## NaZnBi [No. 186]
PET-OMat-S (machine-learned potential) results
V/N: 26 Å^3/atom